Ir$_{3}$Ru (Pm$\bar{3}$m) | DFT-LDA (remark: doubtful: it includes the strain energy of another functional's geometry) | energy of mixing from Ir and Ru in the Fm-3m structure -59.37 meV/atom